formula	case	functional	remark	net molecular charge (Bader) [e]	bond length r of the molecule [Å]	maximum displacement d_max of any glass atom [Å]	strain energy stored in the glass [eV]
amorphous SiO2 structure of typical density obtained via bond-switching moves	one N2 molecule, static structure, most stable location in one simulation box, center-to-nearest-atom distance in undisturbed glass: 3.13 Å, shortest contact: N···O 3.05 Å	r2SCAN+rVV10	the glass is a bond-switching model	0.00	1.113	0.03	0.00